Computed values

[LDA] O4 Pb3 Sn1 [I4mm, tetragonal] (remark: doubtful: it includes the strain energy of another functional's geometry): formation energy = -1.36 eV/atom
[PBEsol] Ge1 N4 Si2 [Pm, monoclinic], +3% uniaxial deformation along [010]: lattice constant a = 7.689 Å, lattice constant b = 3.055 Å, lattice constant c = 7.725 Å, density = 3.892 g/cm³, mean distance to the nearest neighbour = 1.755 Å, shortest distance from Si to its first shell of neighbours = 1.725 Å
[PBEsol] Ge1 O4 Te1 [Cmmm, orthorhombic], at a pressure of 5 GPa: mean electron effective mass = 0.80 m_e
[PBE] In1 Mg1 Sn2 [Fm-3m, cubic], cell parameters taken from Sn2AuIn (remark: doubtful): density of states within about 0.2 eV of the Fermi level = 0.483 states/eV per atom, mean Fermi velocity = 9.040 10⁵ m/s